| compound | symmetry | case | functional | remark | result |
|---|---|---|---|---|---|
| Ir3LaGe2 | P6/mmm, No. 191 | r2SCAN-relaxed structure | r2SCAN + spin-orbit coupling | - | specific Sharvin conductance, (0001) plane 0.616 ×10¹⁵ S/m²; specific Sharvin conductance, (10-10) plane 0.233 ×10¹⁵ S/m²; specific Sharvin conductance, (11-20) plane 0.233 ×10¹⁵ S/m²; specific Sharvin conductance, (10-11) plane 0.525 ×10¹⁵ S/m² |
| splitting of chemisorbed CH3Br into adsorbed CH3 and a bromine adatom on Al-terminated Al3Ti(110) | - | - | rev-vdW-DF2 | not checked against measurements | reaction energy relative to isolated adsorbed species, without coadsorbate interactions -1.40 eV |
| alpha-Ga2O3 | R-3c, No. 167 | tantalum substituting for gallium | DD-RSH-CAM | spin-orbit coupling matters here, and is left out; less sure for a partly filled d or f shell; the host's gap may be too wide | charge-state transition level (2+/+) referenced to the VBM 5.35 eV; charge-state transition level (2+/+) under the CBM 0.56 eV |
| gaseous ScOF⁻ | - | doublet, anion of: fluorooxoscandium | ωB97X-D3(BJ) | - | zero point energy (ZPE) 0.103 eV |
| bare Ir(111) | - | etch step O2(g) → O (on 1 Ir) + O (on 3 Ir) (O2 breaking its O-O bond), 1.02 nm² cell | transition-state theory on RPBE//r2SCAN+rVV10 | not checked against measurements | log10 of the rate constant (s⁻¹) from the adsorbed state at 25 °C 10.1; log10 of the rate constant (s⁻¹) from the adsorbed state at 250 °C 11.4 |
| α-quartz SiO2(0001) with 9.7 geminal silanols per nm² | - | ordered monolayer of the silanetriol C12H28O3Si (O-H* + R-Si(OH)3 → O-Si(OH)2R* + H2O, R = dodecyl), 3.25 molecules per nm², 2 per cell | optB88-vdW on rev-vdW-DF2 geometries | this kind of calculation missed its lab check; such changes were mostly too negative; the silanes aren't cross-linked | work function change upon coating (vacuum level shift, no band bending) 0.32 eV |
| gas-phase reaction SiMe3(OEt) + HF → SiMe2F(OEt) + CH4 | - | - | ωB97M(2)//PBE0-D3(BJ) | - | heat of reaction at 298 K (ΔH, negative if exothermic) -160.3 kJ/mol |
| adlayer of RhCp on Rh(111) | - | in-plane cell area 1.57 nm² | r2SCAN+rVV10//rev-vdW-DF2 | not checked against measurements; the slab's lower magnetic state isn't used | average formation energy per adsorbate at a coverage of 0.6 nm⁻², relative to bulk Rh and gas-phase CH4 and H2 5.59 eV; average formation energy per adsorbate at a coverage of 1.9 nm⁻², relative to bulk Rh and gas-phase CH4 and H2 5.52 eV; average formation energy per adsorbate at a coverage of 2.5 nm⁻², relative to bulk Rh and gas-phase CH4 and H2 5.55 eV; average formation energy per adsorbate at a coverage of 3.2 nm⁻², relative to bulk Rh and gas-phase CH4 and H2 5.64 eV; average formation energy per adsorbate at a coverage of 3.8 nm⁻², relative to bulk Rh and gas-phase CH4 and H2 5.66 eV; average formation energy per adsorbate at a coverage of 4.5 nm⁻², relative to bulk Rh and gas-phase CH4 and H2 5.74 eV |
| dissociation of an isolated TiHF3 molecule into TiF3 and H⁻ upon capture of a free electron | - | - | r2SCAN-D4//ωB97X-D3(BJ) | not checked against measurements | thermochemical reaction threshold ΔE(0 K) 1.84 eV |
| Si(111), with one Cl on each top Si atom | - | recoil ejection of SiCl from the surface, kick along the outward normal to the group SiCl as a whole, which has 3 Si-Si bonds to the surface and whose Si lies 2.06 Å below the highest atom, 1.15 nm² cell at 0 K | r²SCAN | this method missed its lab check on differences between elements' cohesive energies | unrelaxed binding energy of SiCl (cost of removal as a neutral unit, all atoms fixed) 6.14 eV |
| hydrogen-passivated germanium (110) surface outside the reaction site | - | reaction Cl* + H* → HCl(g) (recombinative desorption) at two bonded surface atoms (Ge-Cl and Ge-H), A = 1.36 nm² per surface cell | HSE06-D3(BJ)//r2SCAN+rVV10 with a ωB97M-V cluster correction | r2SCAN+rVV10 missed its lab check on barriers | forward activation energy 2.22 eV; reverse barrier from the adsorbed products 0.35 eV; overall activation energy, largest rise from any state to a later one, with desorption included 2.22 eV |
| B_Ti in TiSi2(131) (C54 phase, Si/Ti termination, site depth 0.6 Å) | - | axis convention a < b < c, B relaxes away from the substitutional site | RPBE on rescaled rev-vdW-DF2 geometries | the same calculation in rev-vdW-DF2 missed its lab check on pure metals; metastable, as a structure with a displaced host atom lies over 1 eV lower; reference state: metastable, as the impurity lies lower away from the site | ΔE_seg (this site minus the equivalent site at 4.6 Å depth) -0.91 eV |
| TiO2 in the rutile structure with Y on 2 of the Ti sites and 1 O site left vacant in 8 formula units | - | (101) film strained to lattice-match IrO2, minimum-energy configuration among those sampled, P1 space group, ideal rutile coordinate system | LDA | the same calculation in PBEsol on the r2SCAN+rVV10 structure missed its lab check; the rutile cell is partly reconstructed | electronic contribution to the permittivity along a 5.79; high-frequency dielectric constant along b 5.73; ε∞ along c 6.13 |
| Na adsorbed on free-standing monolayer 1T-HfS2 | - | - | rev-vdW-DF2 | depends on the cell's size; not checked against measurements | formation enthalpy of the neutral defect with respect to bcc Na -1.31 eV |
| Ru(CH2CHCHCH2)(ad) + O(ad) → Ru(ad) + CH2CHCHCH2O(ad) on Ru(10-11) | - | - | harmonic transition-state theory on RPBE//rev-vdW-DF2 | only an estimate, as no saddle converged | log10 of the forward reaction rate per site in s⁻¹ at unit coverages and 200 °C -9.7; log10 of the forward reaction rate per site in s⁻¹ at unit coverages and 300 °C -5.7; log10 of the forward reaction rate per site in s⁻¹ at unit coverages and 400 °C -2.9; common logarithm of the rate constant of the back reaction in s⁻¹ per site, at 300 °C and unit coverages 3.1 |
| gaseous InBr3(NCMe) | - | name: (acetonitrile)tribromoindium | ωB97M-V//ωB97X-D3(BJ) | - | cation energy change on optimisation from the neutral molecule's geometry -0.89 eV; energy of the optimised anion (weakly bound fragments) relative to the anion at the neutral geometry -1.95 eV |
| splitting of chemisorbed AlClF2 into adsorbed AlF2 and a chlorine adatom on Al-terminated RuAl(100) | - | - | optB88-vdW//rev-vdW-DF2 | this method puts whole depositions too far uphill | reaction energy relative to isolated adsorbed species, without coadsorbate interactions 0.54 eV |
| InGaZnO4 (amorphous, low density, 5.24 g/cm³) | - | H atom (neighbours In at 1.83 Å (which has 5 O), Zn at 2.01 Å (4 O); nearest O at 2.55 and 2.61 Å) at interstitial H (charge -1; as H on metal; nearest metals In at 1.8 Å, Zn at 2.0 Å, Zn at 2.4 Å, Zn at 2.5 Å and In at 3.2 Å) | LAK on r2SCAN geometries | such values missed their lab check, which had only other elements; a learned potential made the glass; usually not the lowest form at this charge | ²H quadrupole coupling constant C_Q 0.038 MHz; quadrupole asymmetry parameter η 0.51 |
| gas-phase oxidative addition Ir(acac)(cod) + HI → IrH(acac)(cod)I | - | acac: acetylacetonate, cod: 1,5-cyclooctadiene | ωB97X-D3(BJ) | - | q_Hirshfeld(Ir) in the product 0.27 e |
| the first transition state in the aqueous cleavage of the B-O bond of B(OH)2-OSi(OH)3 (a cluster model of borosilicate glass) by H2PO4⁻ | - | 3 further explicit waters, etchant at 1 mol/L, associative path; at this point: B-O forms | ωB97M-V/SMD//B3LYP-D4 | - | bond order (Wiberg) of the B–O linkage to the departing fragment 0.89; IAO atomic charge at the B centre 0.90 e; leaving-oxygen IAO charge -0.89 e; Wiberg bond index (WBI) for the incipient B–O bond 0.29 |
| gaseous Mg(thd) | - | name: (2,2,6,6-tetramethyl-3,5-heptanedionato)magnesium | ωB97X-D3(BJ) | - | magnesium–oxygen distance (centre to ligand) 1.955 Å; O-Mg-O bond angle 90 deg |
| trigonal V6C5 | - | - | rev-vdW-DF2 | not checked against measurements | formation enthalpy -0.63 eV per atom |
| (2×1) phase of Cl-capped Si(001) | - | reaction GeCl2(g) + Cl* → GeCl3* (insertion in a surface bond) at a surface Ge atom next to Si, in-plane supercell area of 2.36 nm² | HSE06-D3(BJ)//r2SCAN+rVV10 with a CCSD(T) cluster correction | not checked against measurements | activation energy from the adsorbed state 0.82 eV; ΔE‡ relative to separated reactants 0.43 eV; ΔE‡_rev 1.19 eV; overall activation energy (maximum energy increase from any state to any later state) 0.82 eV |
| reaction SiOC(CH3)(CHC(CH3)(O))* → acac* + Si* on Ni/Si-terminated NiSi(111) | - | acac: acetylacetonate | RPBE//rev-vdW-DF2 | the surface itself rearranges; the barrier may be too low, as DFT didn't follow the whole path | transition-state energy relative to the adsorbed reactant 0.72 eV |